| Crystal | Space group | Functional | Remark | RPBE adsorption energy difference E_ads(C) − E_ads(O) [eV] |
|---|---|---|---|---|
| TaPt4Zn3 | P4/mmm | RPBE | +2.27 eV on another face | 3.36 |
| Ni2GeSi | P2_1/m | RPBE | +2.51 eV on another face | 3.14 |